Computed values

We ran ωB97M-V//ωB97X-D3(BJ) on the fragmentation pathway [RuHF2]⁺ → RuF2 + [H]⁺ (gas phase) (remark: not checked against measurements) and found that its D(0 K) is 5.19 eV.

When the gas-phase dissociation Zr(CH2tBu)Cl3⁻ → Zr(CH2tBu)Cl2 + Cl⁻ is calculated with ωB97M-V//ωB97X-D3(BJ) (remark: not checked against measurements), the D(0 K) is 2.82 eV.

When the gas-phase dissociation CH2FCH2⁺ (rearranged) → CH2FCH⁺ (rearranged) + H (parent molecule: 2-fluoroethyl radical) is calculated with ωB97M-V//ωB97X-D3(BJ) (remark: not checked against measurements), the D(0 K) is 3.86 eV.

We ran ωB97M-V//ωB97X-D3(BJ) on the reaction CHClBr⁺(g) → CHBr(g) + Cl⁺(g) (remark: not checked against measurements; a ground state's spin is unsure) and found that its D(0 K) is 8.52 eV.